Computed values

According to PET-OMat-S (machine-learned potential), PtNi5 (P-3m1) has a volume of 12 Å³/atom.
At the SOGGA level, Na2PdO3 (No. 12) shows a calculated largest gap near E_F of 1.055 eV and a calculated gap between the highest occupied and lowest unoccupied levels of 1.055 eV.
At the MACE-MPA-0 (machine-learned potential) level, Y2FeC2 (No. 12) shows a lowest zone-center optical phonon frequency (negative if imaginary) of 120.0 1/cm.
According to PET-OMat-S (machine-learned potential), the (111) surface plane of ScRh3 (No. 221) (film thickness 9.0 Å) has a surface formation energy of 1.7 J/m².